{"formula": "amorphous HfO2 with 6.7 OH per nm²", "case": "reaction O-H* + Hf(MeCp)2Me(OMe) → O-Hf(MeCp)2(OMe)* + CH4 (Hf(MeCp)2Me(OMe) = methoxo(methyl)bis(methylcyclopentadienyl)hafnium), 1.19 nm² cell", "xc": "r2SCAN+rVV10", "remark": "one patch of a glass that a learned potential made", "final-state (FS) bond length of the new Hf–O bond [Å]": 1.94}